At the HSE06+D3 level, HfTiSnSe3S3 in Cm shows an avg. distance from S to its 3 NNs of 2.511 Å and an avg. distance from Se to its 3 NNs of 2.635 Å. According to DFT-PBEsol, hexagonal Au1 Ge2 In3 Sr3 in P-62m has a lowest optical-branch frequency at the BZ center (negative for an imaginary mode) of 69.21 1/cm.